{"compound": "Al1 C2 Mg1 V4", "space_group": "P-6m2", "system": "Tl-on-Al substitution (Tl_Al), substituted fraction x = 1/4", "method": "r²SCAN", "substitution energy [eV]": 1.48}
{"compound": "stannite Cu2HgSnS4", "system": "Ge-on-Sn substitution (GeSn), substituted fraction x = 1/4", "method": "AM05", "remark": "doubtful: it includes the strain energy of another functional's geometry", "substitution energy [eV]": 0.11}
{"compound": "Mo4 Ta1 W3", "space_group": "Pmmm", "system": "Re-on-W substitution (ReW) (site 2 of 2), substituted fraction x = 1/12", "method": "rev-vdW-DF2", "remark": "doubtful: it includes the strain energy of another functional's geometry", "substitution energy [eV]": 0.12}
{"compound": "Al3 Ga1 In2 Sb6", "space_group": "Pm", "system": "Ge-on-Sb substitution (GeSb) (site 4 of 6), substituted fraction x = 1/24", "method": "LDA", "remark": "doubtful: it includes the strain energy of another functional's geometry", "substitution energy [eV]": 0.70}